Within r²SCAN, AgLi₂FrS₂ [C2/m] is found to have an onset of the high-absorption region (α ≥ 10/μm) of 3.594 eV, a reflectivity at 589 nm of 11.29 %, a n at 589 nm of 2.012, a 589 nm extinction coefficient of 0.000, a n at 193 nm of 1.311 and a 193 nm extinction coefficient of 0.736. melilite-type CoBa₂Si₂O₇ was studied in r²SCAN+rVV10, where its maximum atom-resolved spin moment equals 2.568 μB. RbBa2TaO5 [Immm] was studied in HSE06, where its lattice constant a equals 4.061 Å, its b-axis length equals 6.532 Å, its length of lattice vector c equals 12.03 Å, its D_calc equals 6.462 g/cm3, its average nearest-neighbor distance ⟨d_NN⟩ equals 2.274 Å and its min. internuclear distance equals 1.998 Å. Within HSE06, the (1 0 1) facet of Al₄Co₅W [P4/mmm] (t_film = 10.9 Å) is found to have an electron work function of 3.6 eV. ordered SrMn₂Si₁.₅Ge₀.₅ [Amm2] was studied in PBEsol, where its magnetization M equals 0.8 μB per atom. FeCo3Ni8 [P-31m] was studied in PBEsol+SOC, where its magnetization M equals 1.1 μB per atom. The Ni_{Ge} defect (site 1 of 2) in Pd₂Ge [P31m] (1 out of 9) was studied in HSE06, where its electronic density of states near the Fermi level (within about 0.4 eV) equals 0.233 states/eV per atom, its spin polarisation in the vicinity of the Fermi level equals -0.77 %, its net spin magnetization integrated over the cell equals 1.982 μB and its maximum atom-resolved spin moment equals 1.618 μB. Hf4CrN4 [I4/m] was studied in PBEsol, where its electronic density of states near the Fermi level (within about 0.4 eV) equals 0.308 states/eV per atom, its spin polarisation in the vicinity of the Fermi level equals -11.39 % and its maximum atom-resolved spin moment equals 0.281 μB. Within GAM, the (1 0 1) facet of SrB₂C₂ [I4/mcm] (t_film = 8.9 Å) is found to have a CBM depth below vacuum of 2.9 eV. TaSi₂C₃ [Cmc2₁] was studied in PBEsol, where its volume per atom equals 11 Å^3/atom. The In_{Al} defect (next to 3 Ag, 6 Al and 3 Cu) in Al₄CuAg₂ [R3m] (1 out of 16) was studied in PBEsol, where its electronic density of states near the Fermi level (within about 0.4 eV) equals 0.344 states/eV per atom. Within MACE-MPA-0 (machine-learned potential), RhGaV₆ [Pm-3] is found to have a volume per atom of 14 Å^3/atom.